HSE06 + spin-orbit coupling run on Bi4 Ge1 Se7 [P-3m1], hole carriers finished: 900 K Seebeck coefficient when doped to 1e+18 carriers per cubic centimeter = -44 μV/K, 900 K Seebeck coefficient when doped to 1e+19 carriers per cubic centimeter = 141 μV/K
r2SCAN with HSE06 band edges run on NASICON-type NaHf2(AsO4)3, Al-for-Hf substitution, at the defect's most favorable μ limit (remark: further charges may be stable) finished: E_form at the VBM (q = 0) = 1.94 eV, E_form at the VBM (q = -1) = 3.65 eV
r2SCAN run on Hf2 Ir1 Mn1 [P4/mmm] finished: E_hull = 57 meV per atom
r2SCAN run on B2 Li2 Na2 O5 [Cmcm], calculated at 300 K finished: lattice thermal conductivity including grain-boundary scattering (100 nm grains) = 2.9 W m-1 K-1, lattice component of thermal diffusivity = 1.1 mm²/s, anharmonic phonon line width in % of frequency (heat-capacity-weighted average) = 4.2